Formula  Symmetry  Method  Remark  Bulk over shear modulus  Longitudinal sound speed [km/s]  Transverse sound speed [km/s]  Mean sound speed [km/s]  Debye temperature [K]  Minimum lattice thermal conductivity [W/(m K)]
Ca₂IrPt₃Al₄  P-4m2  r2SCAN meta-GGA  metallic, and in good metals electrons carry most of the heat  2.99  4.48  2.15  2.42  273  0.70
Ca₂Rh₂Zn₃  C2/m  r2SCAN meta-GGA  metallic, and in good metals electrons carry most of the heat  2.21  4.18  2.22  2.49  277  0.67
BaMnMoO₆  P312  r2SCAN+U  -  2.44  5.62  2.89  3.24  396  1.1
WSb2S  C2/m  r2SCAN meta-GGA  metallic, and in good metals electrons carry most of the heat  1.63  3.57  2.07  2.30  236  0.51
CsSmS₂  R-3m  r2SCAN+rVV10  -  1.69  4.12  2.37  2.63  252  0.51
Sr₂Rh₄Sn₃Ge  P-4m2  r2SCAN meta-GGA  metallic, and in good metals electrons carry most of the heat  3.36  4.26  1.96  2.21  237  0.59
Li₂CrO₄·2H₂O  P2₁2₁2₁  r2SCAN meta-GGA  -  2.12  5.33  2.87  3.21  449  1.4
TmCrO3  Pnma  r2SCAN+U  -  1.96  6.56  3.62  4.03  546  1.6